First-principles data

| Formula | Space group | Theory | Shear modulus G [GPa] | E-modulus [GPa] |
|---|---|---|---|---|
| orthorhombic La₃Pd₄Zn₄ | Immm | PBEsol | 22 | 60 |
| trigonal Mg₂ZnO₃ | P3̄m1 | r²SCAN+U | 104 | 261 |